First-principles data

monoclinic HfO2 (P21/c), W on Hf's site next to a vacancy of Hf, net spin 2 μB at charge +2 and 1 μB at charge +1 by r2SCAN + one-dimensional multiphonon theory with HSE06 coupling (remark: the same atoms are lower as another defect; the pair isn't bound at some charges; the host also self-traps holes; from an extrapolated curve; such values missed their lab check badly, and real capture can be far faster) => hole-capture cross section of the +1 charge state at room temperature, direct multiphonon process 2e-21 cm²
orthorhombic perovskite PbZrO$_3$ (No. 55), Co substituting for Pb (Co$_{\mathrm{Pb}}$), site 4g, CN = 4 (O), d$_{avg}$ = 2.50 Å, Δμ$_i$ = 0 vs. the pure elements by r2SCAN with HSE06 band edges (remark: not checked against measurements) => formation energy (E$_F$ = E$_g$/2) 1.47 eV, stable charge state q at midgap E$_F$ 0.00 e
Ru(0001) surface with a (2×2) overlayer of O in hcp hollows at 0.25 ML coverage, band of the C-H stretch of CH bonded to two C and two Ru (one mode per cell) at the reacting site after the step RuCp2 → C10H9Ru* + H* (RuCp2 dissociates at a C-H bond of a ring), cell covering 1.0 square nanometres by rev-vdW-DF2 (remark: such values missed their lab check in r2SCAN+rVV10; the product may have lower forms) => harmonic frequency 2983 1/cm
hexagonal La$_2$O$_3$, H in an interstitial position (H$_{\mathrm{i}}$), -1 charge state, D$_{3d}$ symmetry by HSE06 at r2SCAN's lattice => average H–O bond length (6 bonds of the defect H, 70-site supercell, single k-point) 2.555 angstrom
amorphous In-Ga-Zn-O (In:Ga:Zn = 3:2:1), O atom (neighbours Ga at 1.83 Å (which has 4 O), Zn at 1.92 Å (4 O), In at 2.12 Å (5 O); 2.49 Å from the defect) at an O vacancy with one H 2.4 Å away (charge -1; as H on metal; the missing O was bonded to 1 In, 1 Ga and 2 Zn; the metals nearest to the vacant site are In at 1.7 Å, In at 1.9 Å, Ga at 2.5 Å, In at 2.5 Å and In at 3.4 Å) by r2SCAN (remark: such values missed their lab check; a learned potential made the glass; it may ionize in a larger cell; metals trap two of the electrons, and in HSE06 such forms are almost never as stable as charge +1) => ¹⁷O quadrupole coupling constant (C_Q) 3.55 MHz, electric-field-gradient (EFG) asymmetry η 0.72
SnSSe-over-SnSe$_2$ heterostructure (Se-Sn-S upward) with a top-layer displacement of 5/6 along the long cell diagonal relative to AbC CbA stacking, in-plane positions lettered from the bottom up, anions as capitals, layers strained to match, AbC AcB corresponds to 1/3 by r2SCAN+rVV10 (remark: not checked against measurements) => energy referenced to the AbC AcB stacking order 55.83 meV per unit cell, interlayer gap Δz between the interfacial atomic planes 3.597 angstrom, electrostatic potential difference (vacuum above minus vacuum below) -299.8 mV
clean gold (111) surface, ordered monolayer of the amine C10H6F17N (R-NH2 → RNH2*, R = 1H,1H,2H,2H-perfluorodecyl), 2.29 molecules/nm², 1 per cell by r2SCAN+rVV10 on rev-vdW-DF2 geometries (remark: not checked against measurements; without the herringbone reconstruction) => reaction energy per molecule relative to the uncoated surface and gas-phase molecules (negative = favorable) -1.65 eV, surface work function prior to functionalisation 5.28 eV
monoclinic ZrO$_2$, Au substituting for Zr (Au$_{\mathrm{Zr}}$), total magnetic moment 1 μB for q = -4 and 0 μB for q = -5 by HISS (remark: it has rearranged away from the named sites; one charge is never the lowest (negative U); an unsure charge correction; the host also self-traps holes; such barriers missed their lab check, and real ones can be far lower) => non-radiative hole-capture barrier by Marcus theory, starting from charge state -5 2.02 eV
clean wurtzite ZnO(10$\bar{1}$0) surface, recoil ejection of Zn from the surface, Zn sitting 0.84 Å below the top atom, 4-fold coordinated to substrate O, one run after a 14.72 eV kick straight out along the normal, lateral cell area 1.34 nm², 0 K by r2SCAN molecular dynamics => normal kinetic energy of the Zn atom at 67.01 fs 4.67 eV, normal kinetic energy of the Zn atom at 79.61 fs 3.47 eV, normal kinetic energy of the Zn atom at 97.02 fs 2.28 eV, normal kinetic energy of the Zn atom at 118.01 fs 1.91 eV, normal kinetic energy of the Zn atom at 140.33 fs 1.88 eV, normal kinetic energy of the Zn atom at 161.32 fs 1.76 eV
amorphous In-Ga-Zn-O (In:Ga:Zn = 2:1:3), O atom (bonded to 2 In and 2 Zn; 3.08 Å from the defect) at interstitial H (charge -1; as H on metal; nearest metals In at 1.9 Å, In at 2.0 Å, In at 3.0 Å, Zn at 3.5 Å and Zn at 3.6 Å) by r2SCAN (remark: such values missed their lab check; a learned potential made the glass; usually not the lowest form at this charge; includes a lasting rearrangement of the glass) => ¹⁷O quadrupole coupling constant (C_Q) 2.85 MHz, electric-field-gradient (EFG) asymmetry η 0.34
cyclo[CCHCHCHCHCHCHCH] adsorbed on Al/Cu-terminated η2-CuAl(001) (axes b < c < a) by rev-vdW-DF2 (remark: this method missed its lab check) => formation energy referenced to gas-phase CH$_4$ and H$_2$ 8.96 eV
BH$_3$* → BH$_2$* + H* on acac-precovered Mo(110) (2.3 acac/nm²), 1.75 nm² cell, acac: acetylacetonate by optB88-vdW//rev-vdW-DF2 (remark: the same calculation in rev-vdW-DF2 missed its lab check on clean surfaces' barriers; the layer has a lower arrangement that the search missed; the barrier may be too high, as the path starts above the reactants' lowest state; the clean surface's cell may differ in width) => transition-state destabilization relative to the clean surface, both energies referenced to the gas (positive = less stable) 0.28 eV
Ga$_2$O$_3$ in the amorphous state, Ga atom (bonded to 4 O; 3.07 Å from the defect) at an O vacancy holding one H (charge +1; as H on metal; the missing O was bonded to 3 Ga; nearest metals Ga at 2.0 Å, Ga at 2.0 Å, Ga at 2.2 Å, Ga at 3.1 Å and Ga at 3.3 Å) by r2SCAN (remark: not checked against measurements; a learned potential made the glass; without the cell's charged background, about 0.2 eV higher per unit of positive charge; with the core hole its sign may differ) => initial-state Ga 1s core-level binding energy shift relative to the Ga average in the defect-free film 0.43 eV, initial-state Ga 1s core-level binding energy shift relative to the same atom in the defect-free structure 0.22 eV
RuTi (No. 221), Sn diffusing by the vacancy mechanism, substituting for Ru, as a complex with a vacant Ru site by PBEsol on r2SCAN geometries (remark: the same calculation in r2SCAN missed its lab check; a structure wasn't relaxed in its final electronic state; an upper bound) => Q at fixed vacancy concentration 4.02 eV
low quartz (SiO$_2$), Hf–Al complex (Hf$_{\mathrm{Si}}$–Al$_{\mathrm{Si}}$), charge 0, spin 1/2, about C1 symmetry, nucleus: O with 2 Si at 1.61 to 1.62 Å, 4.75 Å from the atom with the most spin by HSE06 (remark: HSE06, which gave the structure, may spread the hole too far) => principal component of A(¹⁷O) with the smallest absolute value 4.19 MHz, intermediate-magnitude principal value of the ¹⁷O hyperfine tensor 4.26 MHz, principal component of A(¹⁷O) with the largest absolute value -9.40 MHz, core-polarization contribution to the ¹⁷O isotropic hyperfine coupling constant 3.74 MHz
I-substituted In$_2$O$_3$ (Ia-3, 1.04% of O atoms replaced, dopant density 4.8×10²⁰ cm⁻³), periodic neutral impurities, r2SCAN lattice of the undoped host, spin-orbit coupling neglected by TASK on r2SCAN geometries (remark: not checked against measurements) => doping-induced shift of the lowest VBM-derived level -0.029 eV, spectral weight w of the lowest-lying state split from the VB edge 88 %, doping-induced shift of the second-lowest VBM-derived level 0.070 eV, spectral weight of the second-lowest sublevel of the split valence band edge 7 %
interstitial C near the interface of Al2O3 on 4H-SiC(0001), 4.4 Å into the 4H-SiC from interface 1, the Si face, (0001), of 4H-SiC against Al2O3, bonded to 1 C + 2 Si at charge +2, bonded to 1 C + 3 Si at charge -2, Fermi level at the VBM of 4H-SiC, against graphite by HISS (remark: one site in one model; not checked against measurements) => formation energy (q = +2) 3.56 eV, formation energy (q = +1) 4.67 eV, formation energy (q = 0) 6.49 eV, formation energy (q = -1) 9.22 eV, formation energy (q = -2) 12.46 eV
reactant complex of the gas-phase abstraction Ru(chd)(CO)3 + F → Ru(cyclo[CH2CHCHCHCHCH])(CO)3 + HF, doublet; chd: 1,3-cyclohexadiene by PW6B95-D3(BJ)//ωB97X-D3(BJ) (remark: not checked against measurements) => relative enthalpy ΔH at 298 K (isolated reactants taken as zero) -222.9 kJ mol⁻¹
the aqueous cleavage of the Si-O bond of Si(OH)F2-OSi(OH)3 (a cluster model of SiO2) by acid hydrolysis with H3O⁺, 3 further explicit waters, etchant at 1 mol/L, associative path by ωB97M-V/SMD//B3LYP-D4 (remark: this method missed its lab check; in ωB97M-V/SMD it lies below a neighboring minimum, so is no barrier from that side; probably too high, as the hydronium must stay beside the bond) => ΔG‡ for H transfer via TS3 measured from the separated reactants at 25 °C 69.9 kJ mol⁻¹
an extra Na atom in amorphous GeSe, charge +1, mean over cells by PBEsol on r2SCAN geometries (remark: not checked against measurements; a learned potential made the glass) => E$_m$ (10 Å, from lowest-energy site) 0.66 eV
perovskite CaTiO3 with 1 K for Ca and 1 Nb for Ti in 8 formula units, one quasi-random cell, stress-free, space group P1, pseudocubic axes a ≤ b ≤ c, single domain at 0 K and fixed strain by r2SCAN+rVV10 with PBEsol's Born charges and ε∞ (remark: this method missed its lab check; the perovskite cell's tilts and polarity may come from its cation order; the cell is polar, so this may be a frozen ferroelectric's response; r2SCAN+rVV10 overestimates undoped CaTiO3's permittivity) => minimum principal static relative permittivity 93.7, principal static dielectric constant ε$_2$ (ε$_1$ ≤ ε$_2$ ≤ ε$_3$) 210, largest principal component of the total (electronic + ionic) static dielectric tensor 229
gas-phase ligand exchange between TaH(CH$_3$)$_2$Cl$_2$ and AlH$_3$ to form TaH$_2$(CH$_3$)Cl$_2$ and AlH$_2$(CH$_3$) by transition-state theory with Eckart tunneling on ωB97M-V//ωB97X-D3(BJ) (remark: not checked against measurements; overstated, as the saddle lies below the reactants) => log10 k at 100 °C (high-pressure limit, k in cm³ molecule⁻¹ s⁻¹) -9.8, log10 k at 200 °C (high-pressure limit, k in cm³ molecule⁻¹ s⁻¹) -10.5, log10 k at 300 °C (high-pressure limit, k in cm³ molecule⁻¹ s⁻¹) -11.1, log10 k at 400 °C (high-pressure limit, k in cm³ molecule⁻¹ s⁻¹) -11.5
hydrogen-passivated silicon (110) surface outside the reaction site, reaction Ge2H6(g) → Ge2H5* + H* (dissociative adsorption) at two top atoms that face each other across a trough (bare Si and bare Si), cell cross-section 1.25 nm² parallel to the surface by RPBE//r2SCAN+rVV10 (remark: r2SCAN+rVV10 missed its lab check on barriers; a barrierless path may exist) => barrier height referenced to the adsorbed state 0.02 eV, apparent barrier referenced to separated reactants 0.26 eV, barrier for the reverse reaction 2.21 eV, effective energy barrier (largest climb from any state to any later state on the path) 0.26 eV
zinc-blende AlAs (No. 216), Ti substituting for Al (Ti$_{\mathrm{Al}}$), lowest-energy configuration for each charge state by HSE06 (remark: not checked against measurements) => change in defect formation energy at -1.5% volumetric strain under hydrostatic deformation, charge state +1, Fermi level at the VBM 25 meV, change in defect formation energy at +1.5% volumetric strain under hydrostatic deformation, charge state +1, Fermi level at the VBM -22 meV, change in defect formation energy at -2% biaxial strain in the (001) plane, most favorable orientation, charge state +1, Fermi level at the VBM 91 meV, change in defect formation energy at +2% biaxial strain in the (001) plane, most favorable orientation, charge state +1, Fermi level at the VBM 83 meV, change in defect formation energy at -1% strain under uniaxial stress along [110] for charge state +1, most favorable orientation, Fermi level at the VBM 67 meV, change in defect formation energy at +1% strain under uniaxial stress along [110] for charge state +1, most favorable orientation, Fermi level at the VBM 21 meV